Calculated properties

Formula  Symmetry  System  Theory  Remark  Result
MgBi2O6  No. 136  Mn_Bi defect, 1 in every 8 substituted  r2SCAN+rVV10  -  net spin magnetization integrated over the cell 2.009 μB; largest local spin magnetic moment μ_spin 2.513 μB
GdOCl  P4/nmm  S substituting for Cl, 1 in 8  r2SCAN  -  net spin magnetization integrated over the cell 57 μB; largest local spin magnetic moment μ_spin 6.920 μB
PtN2  Pa-3  Ge substituting for N, 1 in 16  r2SCAN+D3(BJ)-ATM  doubtful: the moment doesn't fit the electron count, so bands are partly filled on this k-mesh  net spin magnetization integrated over the cell 0.719 μB; largest local spin magnetic moment μ_spin 0.188 μB
ZrTi2Sn2Se10  -  neutral V_Ti defect in a sheet, calculated in a cell of 30 atoms  BEEF-vdW  doubtful  net spin magnetization integrated over the cell 1.993 μB
Fr2ScInCl6  No. 225  neutral Sc_i defect, calculated in a cell of 30 atoms  PBEsol  -  net spin magnetization integrated over the cell 3.003 μB; largest local spin magnetic moment μ_spin 1.006 μB
AlBiO4  No. 65  neutral V_Al defect, calculated in a cell of 24 atoms  r2SCAN  -  net spin magnetization integrated over the cell 3 μB; largest local spin magnetic moment μ_spin 0.558 μB
ZrFeZn4  No. 216  neutral V_Zr defect, calculated in a cell of 24 atoms  SCAN  doubtful: the moment doesn't fit the electron count, so bands are partly filled on this k-mesh  net spin magnetization integrated over the cell 6.248 μB; largest local spin magnetic moment μ_spin 2.677 μB
BSiPN4  No. 146  neutral V_B defect, calculated in a cell of 56 atoms  r2SCAN+rVV10  -  net spin magnetization integrated over the cell 3 μB; largest local spin magnetic moment μ_spin 0.473 μB